{"compound": "a-SiO2 with a surface OH coverage of 4.1 per nm²", "system": "(2,4-dimethylpentadienyl)(ethylcyclopentadienyl)ruthenium adsorbed on a full inhibitor layer of (dimethylamino)trimethylsilane (bound by SiMe3(NMe2) + H* → SiC3H9* + C2H7N; 2.8 per nm²), less one molecule per cell,, slab cell with a surface area of 1.45 nm²", "method": "transition-state theory on r²SCAN+rVV10", "remark": "not checked against measurements; one patch of a glass that a learned potential made; the slab has a lower form; with estimated vibrations", "activation energy for molecular desorption from the Arrhenius equation at 250 °C [eV]": 0.66, "log₁₀ of the Arrhenius prefactor for desorption of the intact molecule, in s⁻¹, at 250 °C": 18.9, "log10 of the rate constant for non-dissociative desorption in s⁻¹ at 150 °C": 11.0, "log10 of the rate constant for non-dissociative desorption in s⁻¹ at 250 °C": 12.5}
{"compound": "bare ruthenium(0001)", "system": "tetrakis(dimethylamido)hafnium adsorbed on a full inhibitor layer of benzenethiol (bound by PhSH → C6H5* + S* + ½ H2; 1.9 per nm²), less one molecule per cell,, slab cell with a surface area of 1.57 nm²", "method": "transition-state theory on r²SCAN+rVV10", "remark": "not checked against measurements; with estimated vibrations", "activation energy for molecular desorption from the Arrhenius equation at 250 °C [eV]": 1.88, "log₁₀ of the Arrhenius prefactor for desorption of the intact molecule, in s⁻¹, at 250 °C": 23.6, "log10 of the rate constant for non-dissociative desorption in s⁻¹ at 150 °C": 1.2, "log10 of the rate constant for non-dissociative desorption in s⁻¹ at 250 °C": 5.5, "log10 of the rate constant for non-dissociative desorption in s⁻¹ at 350 °C": 8.4}
{"compound": "bare W(110)", "system": "bis(ethylbenzene)molybdenum adsorbed on a full inhibitor layer of butanethiol (bound by BuSH → C4H9* + S* + ½ H2; 2.7 per nm²), 1.48 nm² cell", "method": "transition-state theory on optB88-vdW//r²SCAN+rVV10", "remark": "not checked against measurements; a structure isn't fully relaxed; with estimated vibrations", "activation energy for molecular desorption from the Arrhenius equation at 250 °C [eV]": 1.04, "log10 of the rate constant for non-dissociative desorption in s⁻¹ at 150 °C": 6.0, "log10 of the rate constant for non-dissociative desorption in s⁻¹ at 250 °C": 8.4, "log10 of the rate constant for non-dissociative desorption in s⁻¹ at 350 °C": 10.0}
{"compound": "a-Al2O3 with a surface OH coverage of 7.2 per nm²", "system": "bis(ethylcyclopentadienyl)ruthenium adsorbed on a full inhibitor layer of acetic acid (bound by AcOH + OH* → C2H3O2* + H2O; 5.4 per nm²), slab cell with a surface area of 1.11 nm²", "method": "transition-state theory on HSE06-D3(BJ)//r²SCAN+rVV10", "remark": "not checked against measurements; crowded by its periodic images; one patch of a glass that a learned potential made; the reference layer relaxed to a lower form; the slab has a lower form; with estimated vibrations", "activation energy for molecular desorption from the Arrhenius equation at 250 °C [eV]": 0.74, "log10 of the rate constant for non-dissociative desorption in s⁻¹ at 150 °C": 9.4, "log10 of the rate constant for non-dissociative desorption in s⁻¹ at 250 °C": 11.1, "log10 of the rate constant for non-dissociative desorption in s⁻¹ at 350 °C": 12.2}
{"compound": "amorphous Si3N4 with surface densities of 4.3 NH2 and 4.3 NH per nm²", "system": "trichloro(cyclopentadienyl)hafnium adsorbed on a full inhibitor layer of acetic acid (bound by AcOH + NH2* → C2H3O2* + NH3; 4.3 per nm²), slab cell with a surface area of 1.16 nm²", "method": "transition-state theory on optB88-vdW//r²SCAN+rVV10", "remark": "not checked against measurements; one patch of a glass that a learned potential made; the slab has a lower form; with estimated vibrations", "activation energy for molecular desorption from the Arrhenius equation at 250 °C [eV]": 1.02, "log10 of the rate constant for non-dissociative desorption in s⁻¹ at 150 °C": 8.6, "log10 of the rate constant for non-dissociative desorption in s⁻¹ at 250 °C": 10.9, "log10 of the rate constant for non-dissociative desorption in s⁻¹ at 350 °C": 12.5}
{"compound": "bare molybdenum(110)", "system": "diethylzinc adsorbed on a full inhibitor layer of (dimethylamino)trimethylsilane (bound by SiMe3(NMe2) → SiC5H14N* + ½ H2; 2.0 per nm²), less one molecule per cell,, slab cell with a surface area of 1.54 nm²", "method": "transition-state theory on rev-vdW-DF2//r²SCAN+rVV10", "remark": "not checked against measurements; with estimated vibrations", "activation energy for molecular desorption from the Arrhenius equation at 250 °C [eV]": 1.73, "log10 of the rate constant for non-dissociative desorption in s⁻¹ at 150 °C": -2.8, "log10 of the rate constant for non-dissociative desorption in s⁻¹ at 250 °C": 1.1, "log10 of the rate constant for non-dissociative desorption in s⁻¹ at 350 °C": 3.8}
{"compound": "a-HfO2 with a surface OH coverage of 6.7 per nm²", "system": "(cyclopentadienyl)tris(dimethylamido)hafnium adsorbed on a full inhibitor layer of butyl(dimethylamino)dimethylsilane (bound by SiMe2(nBu)(NMe2) + H* → SiC6H15* + C2H7N; 2.5 per nm²), slab cell with a surface area of 1.19 nm²", "method": "transition-state theory on optB88-vdW//r²SCAN+rVV10", "remark": "not checked against measurements; one patch of a glass that a learned potential made; with estimated vibrations", "activation energy for molecular desorption from the Arrhenius equation at 250 °C [eV]": 0.95, "log10 of the rate constant for non-dissociative desorption in s⁻¹ at 150 °C": 7.7, "log10 of the rate constant for non-dissociative desorption in s⁻¹ at 250 °C": 9.9, "log10 of the rate constant for non-dissociative desorption in s⁻¹ at 350 °C": 11.4}
{"compound": "bare TiN(100)", "system": "bis(tert-butylimido)bis(dimethylamido)molybdenum adsorbed on a full inhibitor layer of bis(dimethylamino)dimethylsilane (bound by SiMe2(NMe2)2 → SiC4H12N* + C2H6N*; 1.1 per nm²), 1.78 nm² cell", "method": "transition-state theory on optB88-vdW//r²SCAN+rVV10", "remark": "not checked against measurements; with estimated vibrations", "activation energy for molecular desorption from the Arrhenius equation at 250 °C [eV]": 0.96, "log10 of the rate constant for non-dissociative desorption in s⁻¹ at 150 °C": 8.2, "log10 of the rate constant for non-dissociative desorption in s⁻¹ at 250 °C": 10.4, "log10 of the rate constant for non-dissociative desorption in s⁻¹ at 350 °C": 11.9}
{"compound": "bare platinum(111)", "system": "tetrakis(ethylmethylamido)hafnium adsorbed, slab cell with a surface area of 1.07 nm²", "method": "transition-state theory on optB88-vdW//r²SCAN+rVV10", "remark": "not checked against measurements; crowded by its periodic images; its electronic state is in doubt", "activation energy for molecular desorption from the Arrhenius equation at 250 °C [eV]": 3.58, "log10 of the rate constant for non-dissociative desorption in s⁻¹ at 150 °C": -18.9, "log10 of the rate constant for non-dissociative desorption in s⁻¹ at 250 °C": -10.7, "log10 of the rate constant for non-dissociative desorption in s⁻¹ at 350 °C": -5.2, "log10 of the rate constant for non-dissociative desorption in s⁻¹ at 450 °C": -1.2}
{"compound": "hydroxylated monoclinic ZrO2(-111), with 4.5 bridging OH per nm²", "system": "trichloro(cyclopentadienyl)hafnium adsorbed, 1.33 nm² cell", "method": "transition-state theory on r²SCAN+rVV10", "remark": "not checked against measurements; includes a rearrangement of the surface", "activation energy for molecular desorption from the Arrhenius equation at 250 °C [eV]": 2.84, "log₁₀ of the Arrhenius prefactor for desorption of the intact molecule, in s⁻¹, at 250 °C": 19.0, "log10 of the rate constant for non-dissociative desorption in s⁻¹ at 150 °C": -14.9, "log10 of the rate constant for non-dissociative desorption in s⁻¹ at 250 °C": -8.4, "log10 of the rate constant for non-dissociative desorption in s⁻¹ at 350 °C": -4.0, "log10 of the rate constant for non-dissociative desorption in s⁻¹ at 450 °C": -0.9}
{"compound": "bare copper(111)", "system": "(cyclopentadienyl)tris(dimethylamido)hafnium adsorbed on a full inhibitor layer of iodoethane (bound by EtI → C2H5* + I*; 2.7 per nm²), less one molecule per cell,, slab cell with a surface area of 1.48 nm²", "method": "transition-state theory on optB88-vdW//r²SCAN+rVV10", "remark": "not checked against measurements; with estimated vibrations", "activation energy for molecular desorption from the Arrhenius equation at 250 °C [eV]": 1.13, "log10 of the rate constant for non-dissociative desorption in s⁻¹ at 150 °C": 5.6, "log10 of the rate constant for non-dissociative desorption in s⁻¹ at 250 °C": 8.2, "log10 of the rate constant for non-dissociative desorption in s⁻¹ at 350 °C": 10.0}
{"compound": "a-Ta2O5 with a surface OH coverage of 4.7 per nm²", "system": "3-hexyne adsorbed, slab cell with a surface area of 1.27 nm²", "method": "transition-state theory on r²SCAN+rVV10", "remark": "not checked against measurements; one patch of a glass that a learned potential made; the slab has a lower form", "activation energy for molecular desorption from the Arrhenius equation at 250 °C [eV]": 0.88, "log₁₀ of the Arrhenius prefactor for desorption of the intact molecule, in s⁻¹, at 250 °C": 17.1, "log10 of the rate constant for non-dissociative desorption in s⁻¹ at 150 °C": 6.5, "log10 of the rate constant for non-dissociative desorption in s⁻¹ at 250 °C": 8.6, "log10 of the rate constant for non-dissociative desorption in s⁻¹ at 350 °C": 9.9, "log10 of the rate constant for non-dissociative desorption in s⁻¹ at 450 °C": 10.9}